Calculated properties

* a Ga dangling bond (backed by three N) with added NH2 near the interface of Al2SiO5 on GaN(0001), 0.8 Å into the GaN from interface 1, the Ga face, (0001), of GaN against Al2SiO5: HSE06 hybrid DFT (remark: one site in one model; the site was built around H, so may be tight; a lower structure may be missing; the passivant also bonds to other atoms; not checked against measurements) binding energy (bound if positive) w.r.t. the free NH₂ radical, p-type limit with EF at the VBM of GaN 1.35 eV
* Si dangling bond (backed by three O) with added NH2 near the interface of SiO2 on Si0.75Ge0.25(001) strained to Si, at a depth of 3.6 Å in amorphous SiO₂ from interface 2: HSE06 hybrid DFT (remark: one site in one model; the site was built around H, so may be tight; a lower structure may be missing; not checked against measurements) energy released on binding a free NH₂ radical (positive if bound), charge 0 throughout 4.97 eV, binding energy (bound if positive) w.r.t. the free NH₂ radical, p-type limit with EF at the VBM of Si₀.₇₅Ge₀.₂₅ 4.97 eV, Eb (>0 bound, free NH₂ radical reference) at midgap EF of Si₀.₇₅Ge₀.₂₅ 4.97 eV, ΔEb (positive if bound) relative to a free NH₂ radical for EF = E_CBM(Si₀.₇₅Ge₀.₂₅) 4.97 eV